Hf4GaAl in P4/mcc by DFT-r2SCAN => ratio of absorption cross-section to particle volume for a small sphere suspended in water at wavelengths of 400 to 700 nm 16 μm²/μm³, ratio of absorption cross-section to particle volume for a small sphere suspended in water at wavelengths of 700 to 1350 nm 7.4 μm²/μm³
Ti6PtC4 in Cmcm, #63 by DFT-r2SCAN => ratio of absorption cross-section to particle volume for a small sphere suspended in water at wavelengths of 400 to 700 nm 13 μm²/μm³, ratio of absorption cross-section to particle volume for a small sphere suspended in water at wavelengths of 700 to 1350 nm 6.0 μm²/μm³
ScZr2Ni in Cmcm by DFT-r2SCAN => ratio of absorption cross-section to particle volume for a small sphere suspended in water at wavelengths of 400 to 700 nm 15 μm²/μm³, ratio of absorption cross-section to particle volume for a small sphere suspended in water at wavelengths of 700 to 1350 nm 4.1 μm²/μm³
Y4PtGa3 in Pmm2 by DFT-r2SCAN => ratio of absorption cross-section to particle volume for a small sphere suspended in water at wavelengths of 400 to 700 nm 23 μm²/μm³, ratio of absorption cross-section to particle volume for a small sphere suspended in water at wavelengths of 700 to 1350 nm 6.8 μm²/μm³
CsCl-type GdAu by DFT-r2SCAN => ratio of absorption cross-section to particle volume for a small sphere suspended in water at wavelengths of 400 to 700 nm 30 μm²/μm³, ratio of absorption cross-section to particle volume for a small sphere suspended in water at wavelengths of 700 to 1350 nm 6.1 μm²/μm³
MgNi2In4 in R-3m, #166 by DFT-r2SCAN => ratio of absorption cross-section to particle volume for a small sphere suspended in water at wavelengths of 400 to 700 nm 16 μm²/μm³, ratio of absorption cross-section to particle volume for a small sphere suspended in water at wavelengths of 700 to 1350 nm 4.1 μm²/μm³
Y2Ni3Si5 in Ibam, #72 by DFT-r2SCAN => ratio of absorption cross-section to particle volume for a small sphere suspended in water at wavelengths of 400 to 700 nm 14 μm²/μm³, ratio of absorption cross-section to particle volume for a small sphere suspended in water at wavelengths of 700 to 1350 nm 5.9 μm²/μm³
SrScMg4 in F-43m, #216 by DFT-r2SCAN => ratio of absorption cross-section to particle volume for a small sphere suspended in water at wavelengths of 400 to 700 nm 18 μm²/μm³, ratio of absorption cross-section to particle volume for a small sphere suspended in water at wavelengths of 700 to 1350 nm 7.6 μm²/μm³